Simulation summary

With LAK, we obtain for SnAlCu₆ [P-6m2] (remark: doubtful: it includes the strain energy of another functional's geometry) a formation energy of -0.01 eV/atom.
Calculations on Si₃C₂ [I-4m2] with SevenNet-0 (machine-learned potential) (remark: doubtful: it relaxed to a cell whose proportions differ from the given one's by over 8%) yield a formation energy of 0.47 eV/atom.